We ran r2SCAN on rhombohedral SrBaTeS [R3m] and found that its ordinary index of refraction n$_o$ (E ⊥ c) is 2.244 and its refractive index for polarisation parallel to the c-axis is 2.230.